Simulation summary

compound  system  method  remark  result
monoclinic HfO2 (-111) surface after fluorination (18.3 × 10¹⁴ F atoms/cm²)  surface F atom (bonded to Hf; 0.5 Å below the adsorbate-free surface's top heavy atom) beside intact adsorbed XeF2, adsorbate coverage of 0.76 per nm²  r²SCAN on r²SCAN+rVV10 geometries  the surface is metastable, as it has a lower form; a bond of the surface opens  Bader charge on F in the ground state -0.68 e; net Bader charge of the core-ionized fluorine atom, core-hole charge included 0.05 e
fluorinated wurtzite ZnO(10-10) with 11.9 F per nm²  surface F atom (bonded to Zn, and to Ga of the adsorbate; 0.3 Å below the adsorbate-free surface's top heavy atom) beside reacted GaMe3 (split into C2H6Ga (on F and O) and CH3 (on Zn)), adsorbate coverage of 0.75 per nm²  r²SCAN on r²SCAN+rVV10 geometries  the surface is metastable, as it has a lower form; other products may be lower  Bader charge on F in the ground state -0.77 e; net Bader charge of the core-ionized fluorine atom, core-hole charge included -0.03 e
Si0.5Ge0.5(100) slab with one Si-bound OH and one Ge-bound H per dimer, alternating between the two sides of the row  F atom (in F6Mo; bonded to Mo, and to Si of the surface) of reacted MoF6 (split into F5Mo (on Ge) and F (on Si)), adsorbate coverage of 0.82 per nm²  r²SCAN on r²SCAN+rVV10 geometries  one random arrangement of the alloy; other products may be lower  Bader charge on F in the ground state -0.87 e; net Bader charge of the core-ionized fluorine atom, core-hole charge included -0.10 e; core-hole-induced increase in the adsorbate's Bader electron count (overestimates CT) 0.22
Ir(111) surface with a 1/4 ML (2×2) oxygen overlayer in fcc hollow sites  F atom (bonded to C; one of 2 alike) of intact adsorbed CF3, adsorbate coverage of 0.98 per nm²  r²SCAN on r²SCAN+rVV10 geometries  a bond of the surface opens  Bader charge on F in the ground state -0.65 e; net Bader charge of the core-ionized fluorine atom, core-hole charge included 0.05 e; core-hole-induced increase in the adsorbate's Bader electron count (overestimates CT) 0.38
hydroxylated monoclinic ZrO2(-111), with 4.5 bridging OH per nm²  F atom (bonded to Cl) of intact adsorbed ClF3, coverage 0.75 per nm²  r²SCAN on r²SCAN+rVV10 geometries  at best metastable, as a reacted form is lower  Bader charge on F in the ground state -0.47 e
clean (0001)-oriented α-Al2O3 surface  F atom (bonded to S; F-S 1.54 Å) of intact adsorbed SF4, adsorbate coverage of 0.73 per nm²  r²SCAN on r²SCAN+rVV10 geometries  partly dissociated, with a bond stretched by over 18%; at best metastable, as a reacted form is lower; less sure, as electrons probably drifted into a level that the hole pulls down  net Bader charge of the core-ionized fluorine atom, core-hole charge included 0.02 e; core-hole-induced increase in the adsorbate's Bader electron count (overestimates CT) 0.37
pristine β-Si3N4(0001)  F atom (in C2F3; bonded to C; F-C 1.37 Å; one of 2 alike) of reacted hexafluorobutadiene (split into C2F3 (on N and Si), C2F2 (on N and Si) and F (on Si)), adsorbate coverage of 0.67 per nm²  r²SCAN on r²SCAN+rVV10 geometries  the surface is metastable, as it has a lower form; other products may be lower  Bader charge on F in the ground state -0.63 e; difference between the highest and lowest initial-state F 1s shifts of like atoms 0.05 eV
additional F atom in a-Ru37Ta37N26  in one cell, at the highest saddle of the easiest endless path, with nearby atoms Ta 2.07, Ta 2.12, Ru 2.17 Å away  r2SCAN meta-GGA  a learned potential made the glass  Bader effective charge of F -0.82 e; approx. partial volume V_F 7.4 Å³; max. host atom displacement (N moves most) 1.67 Å
clean (111) facet of bixbyite-structured In2O3  F atom (bonded to C; one of 6 alike) of intact adsorbed hexafluoroacetylacetone (enol), adsorbate coverage of 0.56 per nm²  r²SCAN on r²SCAN+rVV10 geometries  -  Bader charge on F in the ground state -0.66 e; net Bader charge of the core-ionized fluorine atom, core-hole charge included 0.07 e; core-hole-induced increase in the adsorbate's Bader electron count (overestimates CT) 0.14; difference between the highest and lowest initial-state F 1s shifts of like atoms 0.39 eV
(0001) surface of AlN with three fluorine atoms for every four outermost aluminum atoms  surface F atom (bonded to Al; level with the adsorbate-free surface's top heavy atom; one of 5 alike) beside intact adsorbed WF6, adsorbate coverage of 1.00 per nm²  r²SCAN on r²SCAN+rVV10 geometries  the slab has an unscreened polarization field; a bond of the surface opens  Bader charge on F in the ground state -0.85 e; net Bader charge of the core-ionized fluorine atom, core-hole charge included 0.00 e; difference between the highest and lowest initial-state F 1s shifts of like atoms 0.39 eV